Calculated properties

Al4In4Sb7As (Fmm2)
functional: PET-OMAD-S (machine-learned potential)
polycrystalline P-wave velocity: 3.951 km s⁻¹
transverse wave speed cT in a polycrystalline solid: 2.159 km s⁻¹
θD from elastic constants: 228.6 K

TaMo2 (Fmmm), (100) surface, 7.9 Å film
functional: r2SCAN
surface energy per unit area: 3.5 J/m^2